Compound; Symmetry; System; Functional; Remark; Result
α-quartz SiO2; P3221; Sn on Si's site next to a vacancy of Si, net spin 0 μB at charge -2 and 1 μB at charge -3; hybrid DFT (HSE06); "the same atoms are lower as another defect; it has rearranged away from the named sites; one charge is never the lowest (negative U); an unsure charge correction"; "transition level above valence band (-2/-3) 7.17 eV; transition level below conduction band (-2/-3) 0.65 eV"
monoclinic HfO2; P21/c; Ti-In pair (TiHf–InHf), most stable geometry for each charge state; DD-r2SCAN; "the pair may not be bound; not checked against measurements"; "transition level above valence band (-1/-2) 4.43 eV; pressure coefficient of the transition level's height above the valence band (-1/-2) 29 meV/GPa; pressure coefficient of the transition level's depth below the conduction band (-1/-2) -21 meV/GPa"
cubic Sc2O3; Ia-3; F on O's site next to Zr on Sc's site, in its lowest form at each charge; DD-r2SCAN; not checked against measurements; "transition level above valence band (+1/0) 5.46 eV; pressure coefficient of the transition level's height above the valence band (+1/0) 13 meV/GPa; pressure coefficient of the transition level's depth below the conduction band (+1/0) -4 meV/GPa"
HfZrO4; Pc; O self-interstitial (O_i), net magnetization 1 μB (q = -1), 0 μB (q = -2); HISS; "one charge is never the lowest (negative U); this method missed its lab check"; "transition level above valence band (-1/-2) 2.23 eV; transition level below conduction band (-1/-2) 4.26 eV"
3C-SiC; F-43m; Ir on Si's site, net spin 0 μB at charge +1 and 1 μB at charge 0; DFT (r2SCAN); this method missed its lab check; "transition level above valence band (+1/0) 1.52 eV; transition level below conduction band (+1/0) 0.21 eV"
wurtzite AlN; P63mc; Sc on Al's site next to Si on Al's site, in its lowest form at each charge; hybrid DFT (HSE06); not checked against measurements; "transition level above valence band (+1/0) 5.11 eV; pressure coefficient of the transition level's height above the valence band (+1/0) 14 meV/GPa; pressure coefficient of the transition level's depth below the conduction band (+1/0) 30 meV/GPa"
hexagonal GaN; -; vacancy-B pair (VGa–BGa), most stable geometry for each charge state; DFT (r2SCAN); "the spin is unsure; not checked against measurements"; "transition level above valence band (0/-1) 0.99 eV; pressure coefficient of the transition level's height above the valence band (0/-1) -2 meV/GPa; pressure coefficient of the transition level's depth below the conduction band (0/-1) 37 meV/GPa"
Si-I; -; Na-Pt pair (Na_i–Pt_Si), most stable geometry for each charge state; DFT (r2SCAN); the spin is unsure; "transition level above valence band (+1/0) 0.36 eV; pressure coefficient of the transition level's height above the valence band (+1/0) -1 meV/GPa; pressure coefficient of the transition level's depth below the conduction band (+1/0) -17 meV/GPa"